Computed values

The initial uptake of tetrakis(ethylmethylamido)hafnium with no inhibitor on Si0.5Ge0.5(100)-(2×1), with one H on each dimer atom versus amorphous SiO2 with 4.1 OH per nm² (precursor at 10 Pa) was studied in transition-state theory on optB88-vdW//r2SCAN+rVV10 (no better than guessing on published processes) (remark: r2SCAN+rVV10 missed its lab check on sticking probabilities; first steps on ideal surfaces, not a film's selectivity; one patch of a glass that a learned potential made; the slab has a lower form; this approach missed its lab check on selectivity; uptake on SiO2 may be too high), where its log10 of the uptake rate on H-terminated SiGe over that on SiO2 (150 °C) equals 0.0, its log10 of the uptake rate on H-terminated SiGe over that on SiO2 (250 °C) equals -0.2 and its log10 of the uptake rate on H-terminated SiGe over that on SiO2 (350 °C) equals -0.8.